First-principles data

monoclinic (P21/c) HfO2 with Y on 6.25% of the cation sites and Nb on 6.25% of the cation sites, stress-free, one quasi-random Hf28Y2Nb2O64 cell | r²SCAN+rVV10 | mean static permittivity (at fixed strain) 18.3 | lowest principal static permittivity (at fixed strain) 14.8 | middle principal static permittivity (at fixed strain) 19.3 | highest principal static permittivity (at fixed strain) 20.9
initially bare cubic TaN(100), after replacing 2.6 N per nm² by 3 Cl each, periodic surface cell, 0.77 nm² in area | r²SCAN+rVV10 (remark: from a provisional projection; r2SCAN+rVV10's magnetism here may be an artefact; the starting surface has a lower form) | mean Cl-Ta ICOHP (added Cl bonded to 1 Ta) -5.53 eV | mean Cl-Ta bond order ICOBI (added Cl bonded to 1 Ta) 0.89
bare Ru(0001), chlorotrimethylsilane adsorbed, 1.01 nm² cell | r²SCAN+rVV10 | molecular adsorption energy (negative if bound) -0.87 eV
an adlayer of NH3 on Hf/N-terminated HfN(100), 1.03 nm² cell | rev-vdW-DF2 (remark: not checked against measurements; the program warned about an electronic state) | mean adsorption energy per adsorbate (negative if bound) (6.8 per nm²) -0.99 eV | mean adsorption energy per adsorbate (negative if bound) (7.8 per nm²) -0.94 eV | mean adsorption energy per adsorbate (negative if bound) (8.8 per nm²) -0.86 eV | mean adsorption energy per adsorbate (negative if bound) (9.7 per nm²) -0.77 eV
the gas-phase reaction WO2I2 → WOI2 + O | r²SCAN+rVV10//PBE0-D3(BJ) (remark: not checked against measurements) | reaction enthalpy at 298 K 696.5 kJ/mol
indium monophosphide, Cu(i), N_defect = 1e20 cm^-3, charge state +1, free-carrier scattering omitted | r²SCAN + T-matrix and Boltzmann transport (remark: this method missed its lab check on dopants that give free carriers; the defect's scattering is probably a little low; rough, as an atom is too loosely held to be harmonic) | lattice thermal conductivity at 200 K 35.9 W/(m K) | lattice thermal conductivity at 400 K 20.0 W/(m K) | lattice thermal conductivity at 600 K 13.9 W/(m K)
AlH3Cl* → AlH3* + Cl* on Cu(111) | RPBE//rev-vdW-DF2 (remark: this method puts whole depositions too far uphill) | reaction energy (each species adsorbed separately) 0.70 eV
gaseous Zr(OMe)2, name: dimethoxozirconium | PBE0-D3(BJ)//ωB97X-D3(BJ) (remark: not checked against measurements; a ground state's spin is unsure) | vertical ionization energy 5.90 eV | adiabatic ionization energy 5.68 eV | vertical electron affinity 0.34 eV | adiabatic electron affinity 0.57 eV
slab model of the orthorhombic Pca21 ZrO2 (110) surface (free-standing, 8 cation layers), polarization along c, H2O adsorbed on both sides, 1 per side per 37 Å² surface cell | one-shot HSE06 on r²SCAN+rVV10 orbitals and geometries (remark: not checked against measurements) | energy relative to the bulk monoclinic (P21/c) phase and free H2O at 0 K 258.4 meV per cation | energy of the crystal that it was cut from relative to the bulk monoclinic (P21/c) phase 62.4 meV per cation
β-Ga2O3 (401) twin boundary | HSE06 (remark: not checked against measurements) | grain boundary energy 0.929 J/m²
Ge-doped tetragonal Hf0.5Zr0.5O2 (P42/nmc) with 6.25% of the cation sites substituted, Hf15Zr15Ge2O64 SQS supercell, one configuration, matched to the polar phase's (001) plane at -3% biaxial strain, own lowest-energy orientation | LDA (remark: the same calculation in r2SCAN+rVV10 missed its lab check; the tetragonal cell is distorted, and is tetragonal only on average) | mean static permittivity (at fixed strain) 29.5 | static permittivity normal to the film (at fixed strain, with its fourfold axis along the film's normal) 18.6 | lowest principal static permittivity (at fixed strain) 18.6 | middle principal static permittivity (at fixed strain) 32.3 | highest principal static permittivity (at fixed strain) 37.8
t-Hf0.5Zr0.5O2:Ba (P42/nmc) with 3.12% Ba on the cation sublattice and 1.56% charge-compensating V_O on the O sublattice, Zr16Hf15BaO63 SQS supercell, one configuration, matched to the polar phase's (111) plane at +1% biaxial strain, own lowest-energy orientation | r²SCAN+rVV10 (remark: this method missed its lab check; the tetragonal cell is distorted, and is tetragonal only on average) | mean static permittivity (at fixed strain) 33.5 | static permittivity normal to the film (at fixed strain, with its fourfold axis at about 55° to the film's normal) 32.8 | lowest principal static permittivity (at fixed strain) 27.3 | middle principal static permittivity (at fixed strain) 30.5 | highest principal static permittivity (at fixed strain) 42.6
adsorbed palladium cluster of 6 atoms on single-layer WSe2, minimum-energy configuration found, non-reacted with the surface | r²SCAN+rVV10 (remark: this method missed its lab check) | binding energy per atom against isolated adatoms (positive if bound) 0.49 eV | energy to detach one atom as an isolated adatom 0.78 eV | binding energy per atom against free atoms (positive if bound) 2.74 eV | energy to split into adsorbed clusters of 4 and 2 atoms 1.42 eV | energy to split into adsorbed clusters of 3 and 3 atoms 1.54 eV
amorphous SiO2 (OH/Si = 1/6, modeled as Si36O75H6), reaction Si-O + H2 → Si-H + H-O of one molecule with one Si-O bond, attack on the Si of an SiO4 unit at one 1.64 Å bond chosen for a low saddle point, leaving O shared by 2 Si with a bridging angle of 120° | r²SCAN+rVV10 (remark: this method missed its lab check on reaction energies; the glass is a bond-switching model) | free energy of reaction (each gas at 1 bar, 25 °C) 1.29 eV | free energy of reaction (each gas at 1 bar, 400 °C) 1.73 eV | free energy of reaction (each gas at 1 bar, 900 °C) 2.33 eV
the reaction CH2NC* → CH2* + CN* on W(110) | rev-vdW-DF2 (remark: this method missed its lab check) | activation barrier from the adsorbed reactant 0.57 eV
TiSi2 (space group Fddd), F trapped at a vacancy of Ti, F next to 1 Si and 1 Ti | r2SCAN (remark: not checked against measurements) | binding energy of interstitial F to the vacancy (positive if they attract, without zero-point energy) 1.81 eV | binding energy of interstitial F to the vacancy (positive if they attract, with zero-point energy) 1.81 eV
interstitial hydrogen in amorphous indium zinc oxide (In:Zn = 1:1), 162-atom supercell, sample 2 | r2SCAN (remark: a learned potential made the glass; the activation energy is too high, to judge by measurements) | long-range migration barrier from the deepest site (charge +1) 1.14 eV
the gas-phase dissociative ionization e⁻ + CF3COOH → CF3CO⁺ + OH + 2 e⁻, parent molecule: trifluoroacetic acid | CCSD(T)//ωB97X-D3(BJ) | thermochemical threshold energy at 0 K 13.19 eV
the aqueous oxidation of the Ge-Si bond of Ge(SiH3)(OH)2-SiH3 (a cluster model of SiGe) by H2O2 with H3O⁺, 3 further explicit waters, etchant at 1 mol/L, its parts already together, multistep oxidation | PBE0-D3(BJ)/SMD//B3LYP-D4 (remark: this method missed its lab check; the change with temperature is unreliable; ωB97M-V's barriers for Ge and SiGe are far above those from measured etch rates) | log10 of the Eyring rate per bond in s⁻¹ (80 °C, 1 mol/L of preassociated etchant) -1.1
non-crystalline In-Ga oxide of metal composition In:Ga = 3:1, O atom (bonded to 4 In at 2.13 to 2.40 Å), no defects, quench #1 | r²SCAN with semicore states (remark: such values missed their lab check; a learned potential made the glass; the sign means little, as η is near 1) | quadrupole coupling C_Q of ¹⁷O 2.28 MHz
glassy SiO2, one Cl2 molecule, at one supercell's bottleneck, ringed by 9 Si and 9 O atoms and centred 2.17 Å from the nearest atom of the empty host, with a closest Cl–O contact of 2.71 Å | r²SCAN on r²SCAN+rVV10 geometries (remark: not checked against measurements; a learned potential made the glass) | barrier to permeation (highest point of the easiest path through the glass, relative to the free gas) 1.70 eV | barrier to diffusion (highest point of the easiest path through the glass, relative to the lowest site) 1.92 eV
bare TiN(100) slab, reaction [C2H5O]* + Mo(PhEt)2 → [C2H5O]Mo(PhEt)* + PhEt (Mo(PhEt)2 = bis(ethylbenzene)molybdenum) at a full inhibitor layer of ethanol (bound by EtOH → C2H5O* + ½ H2; 6.7 per nm²), less one molecule per cell,, 1.78 nm² surface unit cell, gas-phase pressure of 10 Pa | transition-state theory on r²SCAN+rVV10 (remark: not checked against measurements; an unconfirmed saddle; the separated products may be too high; with estimated vibrations) | log10 of the net rate per site in s⁻¹, ignoring competing reactions (150 °C) -21.2 | log10 of the net rate per site in s⁻¹, ignoring competing reactions (250 °C) -17.5 | log10 of the net rate per site in s⁻¹, ignoring competing reactions (350 °C) -14.9
gas-phase dissociative electron attachment e⁻ + TaEtCl3 → TaEtCl2 + Cl⁻ | r²SCAN-D4//ωB97X-D3(BJ) (remark: not checked against measurements; a ground state's spin is unsure) | thermochemical threshold energy at 0 K 1.17 eV
near-interfacial V_O in an amorphous Al2O3/InGaZnO4 bilayer, both layers amorphous, 6.4 Å into the amorphous InGaZnO4 from interface 1, total charge 0, reaction: the O vacancy + H2 → 2 H on its cations | r2SCAN (remark: one path at one site in one model; an end point may not be fully relaxed; the path dips below its end; not checked against measurements) | energy of the final state relative to the neutral site alone and H2 in the gas 1.04 eV